Calculated properties

When the reaction O-H* + Si(nPr)Cl3 → O-Si(nPr)Cl2* + HCl (first ligand exchange) on OH-terminated amorphous SiO2 (4.1 OH/nm²) (1.45 nm² cell) is calculated with r2SCAN+rVV10 (remark: not checked against measurements; one patch of a glass that a learned potential made), the reactant adsorption energy (negative if bound) is -0.81 eV, the energy of reaction between isolated reactants and isolated products is -0.36 eV, the E(separated products, best site found) − E(separated reactants) is -0.70 eV, the reaction energy from separated reactants to adsorbed products, before desorption is -0.71 eV and the desorption energy E_des (gaseous product) is 0.35 eV.
When the etch step (*Si)2(*SiH)SiH + HBr(g) → (*Si)2SiHBr + *SiH2 (HBr breaking the Si-Si dimer bond) on Si(100)-(2×1) surface with every surface dimer terminated by one H per atom (1.18 nm² cell) is calculated with r2SCAN+rVV10 (remark: not checked against measurements), the reactant adsorption energy before reaction (negative means binding) is -0.14 eV and the reaction energy ΔE_r from the isolated reactants to the product is -0.97 eV.
We ran rev-vdW-DF2//r2SCAN+rVV10 on the reaction SiHCl3(g) → SiHCl2* + Cl* (dissociative adsorption; SiHCl2 goes to the Ge atom and Cl to the Si atom) at the two atoms of one dimer (bare Si and bare Ge) on hydrogen-passivated (2×1) reconstruction of the silicon (001) surface, outside the reaction site (2.36 nm² cell) (remark: not checked against measurements) and found that its reactant adsorption energy (negative if bound) is -0.39 eV and its overall reaction energy, from the separated reactants to the product is -1.97 eV.
We ran rev-vdW-DF2//r2SCAN+rVV10 on the etch step (*N)2SiF2 + HF(g) → (*N)SiF3 + *NH (HF breaking the Si-N back bond; once the site has reacted with 1 HF; the site also has a dative bond to *NH2) on F/NH-terminated β-Si3N4(0001) (6.0 F/nm², 6.0 NH/nm²) (1.50 nm² cell) (remark: not checked against measurements; a lower adsorbed state, with the proton already passed, may exist) and found that its E_ads of the reactant (negative if bound) is -0.35 eV.